Calculated properties

HSE06 predicts that Rb2LiAlF6 (space group P-3m1) has a cell length a of 5.955 Å, a unit cell dimension c of 4.953 Å, a mass per unit volume of 3.480 g cm⁻³, a mean nearest-neighbour (NN) spacing of 2.067 Å, a shortest Rb–X distance (X in the first shell) of 2.997 Å and a maximum first-shell bond length around rubidium of 3.672 Å.